At the r²SCAN with HSE06 band edges level, As on Si's site in diamond cubic Si (space group Fd-3m) (with the pure elements as reservoirs) (remark: not checked against measurements) shows a formation energy with Fermi level in mid gap of 0.09 eV and a most stable charge with Fermi level in mid gap of 1 e.
At the r²SCAN with HSE06 band edges level, Bi on Al's site in CuAu-ordered GaAlAs2 (space group P-4m2) (an ordered alloy, with the pure elements as reservoirs) (remark: not checked against measurements) shows a formation energy with Fermi level in mid gap of 2.88 eV and a most stable charge with Fermi level in mid gap of 1 e.
At the r²SCAN with HSE06 band edges level, boron at the hafnium position in tetragonal HfO<sub>2</sub> (Δμ<sub>i</sub> = 0 for all elements, relative to the elemental phases) (remark: not checked against measurements) shows a formation energy with Fermi level in mid gap of 5.61 eV and a most stable charge with Fermi level in mid gap of -1 e.
At the r²SCAN with HSE06 band edges level, titanium at the zinc position in cubic ZnSe (Δμ<sub>i</sub> = 0 for all elements, relative to the elemental phases) (remark: not checked against measurements) shows a formation energy with Fermi level in mid gap of -0.12 eV and a most stable charge with Fermi level in mid gap of 1 e.
According to rev-vdW-DF2 with HSE06 band edges, interstitial arsenic in 2H-MoSe<sub>2</sub> (space group #194) (Δμ<sub>i</sub> = 0 for all elements, relative to the elemental phases) (remark: a lower state may be missing; not checked against measurements) has a formation energy with Fermi level in mid gap of 3.57 eV and a most stable charge with Fermi level in mid gap of -1 e.
At the rev-vdW-DF2 with HSE06 band edges level, oxygen at the tellurium position in alpha-GeTe (Δμ<sub>i</sub> = 0 for all elements, relative to the elemental phases) (remark: not checked against measurements) shows a formation energy with Fermi level in mid gap of -0.97 eV and a most stable charge with Fermi level in mid gap of 0.00 e.
According to rev-vdW-DF2 with HSE06 band edges, cobalt at the carbon position in 4H-SiC (substitutional 2a site bonded to 4 Si, mean bond length at the site 1.89 Å, atoms exchanged with the pure elemental phases) (remark: not checked against measurements) has a formation energy with Fermi level in mid gap of 4.19 eV and a most stable charge with Fermi level in mid gap of 1 e.
According to rev-vdW-DF2 with HSE06 band edges, antimony at the tin position in romarchite (SnO) (Δμ<sub>i</sub> = 0 for all elements, relative to the elemental phases) (remark: an unsure finite-size correction; not checked against measurements) has a formation energy with Fermi level in mid gap of 0.98 eV and a most stable charge with Fermi level in mid gap of 1 e.
According to r²SCAN with HSE06 band edges, copper at the hafnium position in ordered Hf<sub>0.5</sub>Zr<sub>0.5</sub>O<sub>2</sub> (space group #4) (ordered alloy, chemical potentials referenced to the elemental phases) (remark: not checked against measurements) has a formation energy with Fermi level in mid gap of 9.36 eV and a most stable charge with Fermi level in mid gap of -2 e.
According to r²SCAN with HSE06 band edges, tin at the germanium position in rutile GeO<sub>2</sub> (space group #136) (Δμ<sub>i</sub> = 0 for all elements, relative to the elemental phases) (remark: not checked against measurements) has a formation energy with Fermi level in mid gap of 0.49 eV and a most stable charge with Fermi level in mid gap of 0.00 e.
At the rev-vdW-DF2 with HSE06 band edges level, manganese at the germanium position in zinc-blende Ge<sub>0.5</sub>Si<sub>0.5</sub> (Δμ<sub>i</sub> = 0 for all elements, relative to the elemental phases) (remark: not checked against measurements) shows a formation energy with Fermi level in mid gap of 1.91 eV and a most stable charge with Fermi level in mid gap of 0.00 e.
According to rev-vdW-DF2 with HSE06 band edges, boron at the zinc position in ZnTe (space group #216) (Δμ<sub>i</sub> = 0 for all elements, relative to the elemental phases) (remark: not checked against measurements) has a formation energy with Fermi level in mid gap of 2.79 eV and a most stable charge with Fermi level in mid gap of 1 e.
According to rev-vdW-DF2 with HSE06 band edges, beryllium at the zinc position in zincite (ZnO) (Δμ<sub>i</sub> = 0 for all elements, relative to the elemental phases) (remark: not checked against measurements) has a formation energy with Fermi level in mid gap of -2.44 eV and a most stable charge with Fermi level in mid gap of 0.00 e.
According to rev-vdW-DF2 with HSE06 band edges, cadmium at the aluminum position in B3 AlAs (Δμ<sub>i</sub> = 0 for all elements, relative to the elemental phases) (remark: not checked against measurements) has a formation energy with Fermi level in mid gap of 1.41 eV and a most stable charge with Fermi level in mid gap of -1 e.
At the rev-vdW-DF2 with HSE06 band edges level, phosphorus at the aluminum position in ordered Sc<sub>0.125</sub>Al<sub>0.875</sub>N (space group #8) (atomically ordered alloy, substitution at the 2a Wyckoff site, 4 neighbouring N atoms, average site–N distance 1.91 Å, atoms exchanged with the pure elements) (remark: not checked against measurements) shows a formation energy with Fermi level in mid gap of 3.07 eV and a most stable charge with Fermi level in mid gap of 2 e.
At the r²SCAN with HSE06 band edges level, aluminum at the tantalum position in anosovite-type Ta<sub>3</sub>N<sub>5</sub> (Wyckoff position 8f, coordinated by 6 N at 2.09 Å on average, all Δμ = 0) (remark: not checked against measurements) shows a formation energy with Fermi level in mid gap of 2.68 eV and a most stable charge with Fermi level in mid gap of -2 e.
According to hybrid DFT (HSE06), H on P's site in In4AsP3 (space group P-43m) (an ordered alloy, with the pure elements as reservoirs) (remark: not checked against measurements) has a formation energy with Fermi level in mid gap of 2.45 eV, a most stable charge with Fermi level in mid gap of 0.00 e, a formation energy with Fermi level at valence band top (charge +2) of 1.38 eV and a formation energy with Fermi level at valence band top (charge 0) of 2.45 eV.
At the r²SCAN+rVV10 with HSE06 band edges level, B on Se's site in cristobalite-like GeSe2 (space group I-42d) (with the pure elements as reservoirs) (remark: not checked against measurements) shows a formation energy with Fermi level in mid gap of 2.79 eV and a most stable charge with Fermi level in mid gap of -1 e.
According to r²SCAN with HSE06 band edges, a substitutional bromine dopant in cubic diamond (C) (Δμ<sub>i</sub> = 0 for all elements, relative to the elemental phases) (remark: not converged with the cell's size; not checked against measurements) has a formation energy with Fermi level in mid gap of 18.40 eV and a most stable charge with Fermi level in mid gap of 1 e.
At the r²SCAN with HSE06 band edges level, titanium at the germanium position in ordered Ge<sub>0.25</sub>Si<sub>0.75</sub> (space group #115) (ordered alloy, chemical potentials referenced to the elemental phases) (remark: not checked against measurements) shows a formation energy with Fermi level in mid gap of 2.24 eV and a most stable charge with Fermi level in mid gap of 0.00 e.
At the r²SCAN with HSE06 band edges level, interstitial carbon in zinc-blende AlP (space group #216) (Δμ<sub>i</sub> = 0 for all elements, relative to the elemental phases) (remark: a lower state may be missing; not checked against measurements) shows a formation energy with Fermi level in mid gap of 4.32 eV and a most stable charge with Fermi level in mid gap of 0.00 e.
At the r²SCAN with HSE06 band edges level, strontium at the copper position in cuprite Cu<sub>2</sub>O (Δμ<sub>i</sub> = 0 for all elements, relative to the elemental phases) (remark: not converged with the cell's size; not checked against measurements) shows a formation energy with Fermi level in mid gap of -2.74 eV and a most stable charge with Fermi level in mid gap of 1 e.
At the rev-vdW-DF2 with HSE06 band edges level, magnesium at the lead position in antiferroelectric ZrPbO<sub>3</sub> (4g Wyckoff position, first shell of 4 oxygen atoms at an average distance of 2.50 Å, atoms exchanged with pure elemental reservoirs) (remark: not checked against measurements) shows a formation energy with Fermi level in mid gap of -2.08 eV and a most stable charge with Fermi level in mid gap of 0.00 e.
According to rev-vdW-DF2 with HSE06 band edges, zinc at the zirconium position in ZrO<sub>2</sub> (space group #137) (Δμ<sub>i</sub> = 0 for all elements, relative to the elemental phases) (remark: not checked against measurements) has a formation energy with Fermi level in mid gap of 6.83 eV and a most stable charge with Fermi level in mid gap of -2 e.
According to rev-vdW-DF2 with HSE06 band edges, germanium at the lanthanum position in A-La<sub>2</sub>O<sub>3</sub> (Δμ<sub>i</sub> = 0 for all elements, relative to the elemental phases) (remark: not checked against measurements) has a formation energy with Fermi level in mid gap of 5.42 eV and a most stable charge with Fermi level in mid gap of 1 e.
At the r²SCAN with HSE06 band edges level, silver at the tin position in rutile SnO<sub>2</sub> (space group #136) (Δμ<sub>i</sub> = 0 for all elements, relative to the elemental phases) (remark: not checked against measurements) shows a formation energy with Fermi level in mid gap of 7.17 eV and a most stable charge with Fermi level in mid gap of 0.00 e.
According to hybrid DFT (HSE06), fluorine at the oxygen position in Al<sub>2</sub>MgO<sub>4</sub> spinel (Δμ<sub>i</sub> = 0 for all elements, relative to the elemental phases) (remark: not checked against measurements) has a formation energy with Fermi level in mid gap of -0.14 eV, a most stable charge with Fermi level in mid gap of 1 e and a formation energy with Fermi level at valence band top (charge +1) of -3.73 eV.
According to rev-vdW-DF2 with HSE06 band edges, arsenic at the oxygen position in wurtzite BeO (Δμ<sub>i</sub> = 0 for all elements, relative to the elemental phases) (remark: not converged with the cell's size; not checked against measurements) has a formation energy with Fermi level in mid gap of 12.68 eV and a most stable charge with Fermi level in mid gap of -1 e.
According to hybrid DFT (HSE06), boron at the silicon position in Si<sub>2</sub>CN<sub>4</sub> (space group #41) (Δμ<sub>i</sub> = 0 for all elements, relative to the elemental phases) (remark: not checked against measurements) has a formation energy with Fermi level in mid gap of 1.37 eV, a most stable charge with Fermi level in mid gap of -1 e, a formation energy with Fermi level at valence band top (charge 0) of 3.00 eV and a formation energy with Fermi level at valence band top (charge -1) of 4.28 eV.
At the r²SCAN+rVV10 with HSE06 band edges level, interstitial copper in rhombohedral Bi<sub>2</sub>Te<sub>3</sub> (space group #166) (Δμ<sub>i</sub> = 0 for all elements, relative to the elemental phases) (remark: a lower state may be missing; not checked against measurements) shows a formation energy with Fermi level in mid gap of 0.46 eV and a most stable charge with Fermi level in mid gap of 1 e.
According to r²SCAN with HSE06 band edges, molybdenum at the boron position in c-BAs (Δμ<sub>i</sub> = 0 for all elements, relative to the elemental phases) (remark: not checked against measurements) has a formation energy with Fermi level in mid gap of 4.46 eV and a most stable charge with Fermi level in mid gap of 0.00 e.
According to rev-vdW-DF2 with HSE06 band edges, Mo on Al's site in AlSb (space group F-43m) (with the pure elements as reservoirs) (remark: not checked against measurements) has a formation energy with Fermi level in mid gap of 3.57 eV and a most stable charge with Fermi level in mid gap of -1 e.